MnS2Se2W (space group P-3m1) by rev-vdW-DF2 → formation energy per atom -0.51 eV per atom
Sb4Te3 (space group R-3m) by r2SCAN meta-GGA → formation energy per atom -0.09 eV per atom
Bi2Te3-type indium sesquitelluride by HSE06+D3(BJ) (remark: doubtful: it includes the strain energy of another functional's geometry) → formation energy per atom -0.32 eV per atom [experimental value: In2Te3 (cubic, F-43m): formation enthalpy -191 kJ/mol]
AlB4N3P2 (space group R3m) by revTPSS (remark: doubtful: it includes the strain energy of another functional's geometry) → formation energy per atom -0.48 eV per atom
Cd3Mg2STe4 (space group Cm) by r2SCAN meta-GGA → formation energy per atom -0.82 eV per atom
Ca4O8SiTi (space group Cmmm) by r2SCAN meta-GGA → formation energy per atom -3.32 eV per atom
Se4SnZn2 (space group I-42m) by DFT-LDA (remark: doubtful: it includes the strain energy of another functional's geometry) → formation energy per atom -0.49 eV per atom
AuIn4Ni (space group P4/mmm) by PET-OMat-S (machine-learned potential) → formation energy per atom -0.19 eV per atom